Q: What does rev-vdW-DF2 give for the reaction Ni(PF3)4(g) + 1/2 Si2H6(g) → NiSi(s) + 4 PF3(g) + 3/2 H2(g) (remark: this method missed its lab check, putting depositions too far uphill)?
A: The electronic energy of reaction is 0.64 eV, the ΔG_rxn (200 °C, each gas at 1 bar) is -2.36 eV, the ΔG_rxn (300 °C, each gas at 1 bar) is -2.91 eV and the ΔG_rxn (400 °C, each gas at 1 bar) is -3.47 eV.

Task: estimate the rev-vdW-DF2 result for the reaction Ni(iPr-amd)2(g) + 2/3 Si3H8(g) → NiSi2(s) + 2 CH3CH(CH3)NCCH2(g) + 2 CH3CN(g) + C2H2(g) + 20/3 H2(g) (iPr-amd: N,N'-diisopropylacetamidinate) (remark: this method missed its lab check, putting depositions too far uphill).
Answer: electronic energy of reaction 7.10 eV, ΔG_rxn (200 °C, each gas at 1 bar) -1.12 eV, ΔG_rxn (300 °C, each gas at 1 bar) -2.54 eV and ΔG_rxn (400 °C, each gas at 1 bar) -3.97 eV

Task: estimate the rev-vdW-DF2 result for the reaction Ir(acac)3(g) + 9/2 Zn(C2H5)2(g) → Ir(s) + 9/2 Zn(g) + 27/2 C2H4(g) + 6 CO(g) + 6 H2(g) (acac: acetylacetonate) (remark: this method missed its lab check, putting depositions too far uphill).
Answer: electronic energy of reaction 19.12 eV, ΔG_rxn (200 °C, each gas at 1 bar) 0.43 eV, ΔG_rxn (300 °C, each gas at 1 bar) -2.97 eV and ΔG_rxn (400 °C, each gas at 1 bar) -6.34 eV

Q: What does rev-vdW-DF2 give for TiF₄(g) + 3 SiH₃CH₃(g) → TiSi₂(s) + SiF₄(g) + 3 H₂(g) + 3 CH₄(g) (remark: this method missed its lab check, putting depositions too far uphill)?
A: The electronic energy of reaction is -2.26 eV, the ΔG_rxn (200 °C, each gas at 1 bar) is -3.37 eV, the ΔG_rxn (300 °C, each gas at 1 bar) is -3.61 eV and the ΔG_rxn (400 °C, each gas at 1 bar) is -3.86 eV.

Q: What does r²SCAN+rVV10//rev-vdW-DF2 give for the reaction MoI4(g) + 2 H2O(g) → Mo(s) + O2(g) + 4 HI(g) (remark: this method missed its lab check, putting depositions too far uphill)?
A: The electronic energy of reaction is 6.32 eV, the ΔG_rxn (200 °C, each gas at 1 bar) is 4.71 eV, the ΔG_rxn (300 °C, each gas at 1 bar) is 4.48 eV and the ΔG_rxn (400 °C, each gas at 1 bar) is 4.24 eV.

Q: What does r²SCAN+rVV10//rev-vdW-DF2 give for the reaction Ru(acac)3(g) + SiH4(g) → RuSi(s) + 3 CH3CHO(g) + 3 C2H4(g) + 3 CO(g) + 1/2 H2(g) (acac: acetylacetonate) (remark: this method missed its lab check, putting depositions too far uphill)?
A: The electronic energy of reaction is 5.25 eV, the ΔG_rxn (200 °C, each gas at 1 bar) is -1.09 eV, the ΔG_rxn (300 °C, each gas at 1 bar) is -2.31 eV and the ΔG_rxn (400 °C, each gas at 1 bar) is -3.52 eV.

Task: estimate the optB88-vdW//rev-vdW-DF2 result for the reaction [RuF5]2(g) + 11 SiH2I2(g) → Ru2Si3(s) + 5/2 SiF4(g) + 11/2 SiI4(g) + 11 H2(g) (remark: this method missed its lab check, putting depositions too far uphill).
Answer: electronic energy of reaction -22.65 eV, ΔG_rxn (200 °C, each gas at 1 bar) -25.52 eV, ΔG_rxn (300 °C, each gas at 1 bar) -26.04 eV and ΔG_rxn (400 °C, each gas at 1 bar) -26.58 eV

Q: What does optB88-vdW//rev-vdW-DF2 give for the reaction Co(tmeda)Cl2(g) + 8/3 SiH4(g) → CoSi2(s) + tmeda(g) + 2/3 SiHCl3(g) + 5 H2(g) (tmeda: tetramethylethylenediamine) (remark: this method missed its lab check, putting depositions too far uphill)?
A: The electronic energy of reaction is -2.25 eV, the ΔG_rxn (200 °C, each gas at 1 bar) is -3.94 eV, the ΔG_rxn (300 °C, each gas at 1 bar) is -4.24 eV and the ΔG_rxn (400 °C, each gas at 1 bar) is -4.56 eV.

Q: What does r²SCAN+rVV10//rev-vdW-DF2 give for the reaction TaCp(CO)4(g) + 4 SiH3Cl(g) → TaSi2(s) + 2 SiH2Cl2(g) + 5/2 C2H4(g) + 4 CO(g) + 3/2 H2(g) (remark: this method missed its lab check, putting depositions too far uphill)?
A: The electronic energy of reaction is 2.03 eV, the ΔG_rxn (200 °C, each gas at 1 bar) is -1.29 eV, the ΔG_rxn (300 °C, each gas at 1 bar) is -1.98 eV and the ΔG_rxn (400 °C, each gas at 1 bar) is -2.66 eV.

Q: What does optB88-vdW//rev-vdW-DF2 give for the reaction 27/2 NiSi2(s) + Ni(dmap)2(g) → 1/2 Si3N4(s) + 29/2 NiSi(s) + SiO2(s) + 10 SiC(s) + 12 H2(g) (dmap: 1-dimethylamino-2-propoxide) (remark: this method missed its lab check, putting depositions too far uphill)?
A: The electronic energy of reaction is -14.07 eV, the ΔG_rxn (200 °C, each gas at 1 bar) is -22.19 eV, the ΔG_rxn (300 °C, each gas at 1 bar) is -23.32 eV and the ΔG_rxn (400 °C, each gas at 1 bar) is -24.49 eV.

Task: estimate the r²SCAN+rVV10//rev-vdW-DF2 result for the reaction 20 Mo(s) + Mo((CH3)3CN)2Cl2(g) → MoCl2(s) + 8 Mo2C(s) + 2 Mo2N(s) + 9 H2(g) (remark: this method missed its lab check, putting depositions too far uphill).
Answer: electronic energy of reaction -2.40 eV, ΔG_rxn (200 °C, each gas at 1 bar) -8.78 eV, ΔG_rxn (300 °C, each gas at 1 bar) -9.65 eV and ΔG_rxn (400 °C, each gas at 1 bar) -10.56 eV

Q: What does rev-vdW-DF2 give for the reaction 10/3 RhAl(s) + Rh(Me-amd)(CO)2(g) → 2/3 Al2O3(s) + 2 AlN(s) + 13/3 Rh(s) + 15/4 C(s) + 9/4 CH4(g) (Me-amd: N,N'-dimethylacetamidinate) (remark: this method missed its lab check, putting depositions too far uphill)?
A: The electronic energy of reaction is -8.71 eV, the ΔG_rxn (200 °C, each gas at 1 bar) is -8.67 eV, the ΔG_rxn (300 °C, each gas at 1 bar) is -8.63 eV and the ΔG_rxn (400 °C, each gas at 1 bar) is -8.59 eV.

Q: What does rev-vdW-DF2 give for the reaction Ru(CH2CHCHCH2)(CO)3(g) + 11 O3(g) → Ru(s) + 4 CO2(g) + 3 CO(g) + 11 O2(g) + 3 H2O(g) (remark: this method missed its lab check, putting depositions too far uphill)?
A: The electronic energy of reaction is -35.18 eV, the ΔG_rxn (200 °C, each gas at 1 bar) is -41.30 eV, the ΔG_rxn (300 °C, each gas at 1 bar) is -42.58 eV and the ΔG_rxn (400 °C, each gas at 1 bar) is -43.83 eV.

Task: estimate the optB88-vdW//rev-vdW-DF2 result for the reaction Rh(hfac)(CO)2(g) + 7/2 O3(g) → Rh(s) + 5/2 CF2O(g) + 1/2 CO2(g) + 4 CO(g) + 7/2 O2(g) + HF(g) (hfac: hexafluoroacetylacetonate) (remark: this method missed its lab check, putting depositions too far uphill).
Answer: electronic energy of reaction -8.53 eV, ΔG_rxn (200 °C, each gas at 1 bar) -14.07 eV, ΔG_rxn (300 °C, each gas at 1 bar) -15.15 eV and ΔG_rxn (400 °C, each gas at 1 bar) -16.22 eV

Q: What does RPBE//rev-vdW-DF2 give for the reaction WO2Cl2(g) + 5/2 Si2H6(g) → WSi2(s) + SiCl2(g) + 2 SiO(g) + 15/2 H2(g) (remark: this method missed its lab check, putting depositions too far uphill)?
A: The electronic energy of reaction is 2.40 eV, the ΔG_rxn (200 °C, each gas at 1 bar) is -1.75 eV, the ΔG_rxn (300 °C, each gas at 1 bar) is -2.54 eV and the ΔG_rxn (400 °C, each gas at 1 bar) is -3.32 eV.

Q: What does optB88-vdW//rev-vdW-DF2 give for the reaction Ni(PF3)4(g) + 3/2 AlH(CH3)2(g) → NiAl(s) + 1/2 Al(CH3)3(g) + 4 PF3(g) + 3/2 CH4(g) (remark: this method missed its lab check, putting depositions too far uphill)?
A: The electronic energy of reaction is -0.92 eV, the ΔG_rxn (200 °C, each gas at 1 bar) is -3.26 eV, the ΔG_rxn (300 °C, each gas at 1 bar) is -3.72 eV and the ΔG_rxn (400 °C, each gas at 1 bar) is -4.17 eV.